Task: estimate the LDA result for wurtzite AlN (P63mc).
Answer: hole mass (harmonic mean over directions) 0.649 m_e

Q: What does PBE give for tetragonal BaCu2S2 (+3% biaxial strain in (001), no Poisson relaxation)?
A: The energy relative to the unstrained cell is 14.80 meV/atom and the mean in-plane stress, positive in tension is 3.896 GPa.

Q: What does PBEsol give for Mg2SnSSe2 (I4mm)?
A: The energy of formation is -0.95 eV/atom.

Q: What does r2SCAN+D4 give for TeSe3 (R-3c)?
A: The density of states within about 0.2 eV of the Fermi level is 0.464 states/eV per atom.